First-principles data

crystal, symmetry, functional, theoretical band gap Eg [eV]
In3AsTe3, Cm, r2SCANh, 0.49
YCo4Ga, Cccm, DFT (r2SCAN), 0.00